Task: estimate the r²SCAN+rVV10 with HSE06 band edges result for SrTiN₂(001) on indium phosphide (100).
Answer: barrier height for holes going from SrTiN₂ to InP 0.930 eV and barrier height for electrons going from InP to SrTiN₂ 1.47 eV